First-principles data

hexagonal InGaO₃(101̄0) with a hexagonal Hf(101̄1) overlayer
functional: r2SCAN+rVV10
shortest distance across the interface: 1.90 Å
interfacial dipole energy: -0.367 eV

cubic ZnAl₂O₄(110) with a monoclinic ZrTe₃(001) overlayer
functional: r2SCAN+rVV10
shortest distance across the interface: 3.00 Å
interfacial dipole energy: -0.711 eV

cubic Si(110) with a tetragonal IrO₂(100) overlayer
functional: r2SCAN+rVV10
shortest distance across the interface: 1.65 Å
interfacial dipole energy: 0.905 eV

tetragonal FeGa₃(001) with a hexagonal MoP(101̄0) overlayer
functional: r2SCAN+rVV10
shortest distance across the interface: 2.08 Å
interfacial dipole energy: 1.35 eV